formula & symmetry & experiment & theory & formation enthalpy [eV/atom] \\
\hline
Suzuki-type Na$_6$MgCl$_8$ & - & - & r2SCAN meta-GGA & -2.12 \\
FeOCl & Pmn2$_1$ & FeOCl (rhombic, Pmmn): formation enthalpy = -408.4 kJ/mol, or -1.411 eV/atom (298 K) & r²SCAN+rVV10 & -1.41 \\
Pt$_3$Ga$_7$ & Im-3m & - & DFT (PBE) & -0.53 \\
CsCrVF$_6$ & Imma & - & r2SCAN meta-GGA & -3.16 \\
MoN$_2$Br$_2$ & C2/m & - & r2SCAN meta-GGA & -0.47 \\
MnPdF$_4$ & Pmn2$_1$ & - & r²SCAN+U & -2.19 \\
Rb$_2$PbZnBr$_6$ & C2/m & - & r²SCAN+rVV10 & -1.40 \\
Cu2MoSe4 & P-42m & - & r²SCAN+rVV10 & -0.39 \\
BaCdF$_4$ & Cmc2$_1$ & - & r²SCAN0 & -3.39 \\
Be$_2$CrCl$_6$ & C2/m & - & r²SCAN+rVV10 & -1.60 \\
Y2Bi2Th3O12 & I4/mmm & - & r²SCAN+rVV10 & -3.37 \\
Sc$_6$ZnAlO$_2$ & Fm-3m & - & r2SCAN meta-GGA & -1.55 \\
BaSr$_5$O$_6$ & P4/mmm & - & r2SCAN meta-GGA & -2.92 \\
RbCaAs & Pnma & - & r²SCAN+rVV10 & -1.01 \\
NaGdTe$_2$ & R-3m & - & r2SCAN meta-GGA & -1.56 \\
Ba$_2$MnIF$_5$ & C2/m & - & HSE06 hybrid DFT & -3.21 \\
RbAl$_2$F$_7$ & P4/mmm & - & r2SCAN meta-GGA & -3.73 \\
FeAuF$_4$ & C2/m & - & PBE+U & -1.98 \\
Cs2LiScCl6 & P-3m1 & - & r²SCAN+rVV10 & -2.46 \\
CsPtF$_4$ & P4/mmm & - & r2SCAN meta-GGA & -1.98 \\
NiMnWO$_6$ & P4$_2$nm & - & r²SCAN+U & -1.87 \\
CeCuNTe & P4/nmm & - & r2SCAN meta-GGA & -1.15 \\
LiNdSe$_2$ & R-3m & - & r²SCAN+rVV10 & -1.92 \\
BiBO$_3$ & R3 & - & r²SCAN+rVV10 & -1.98 \\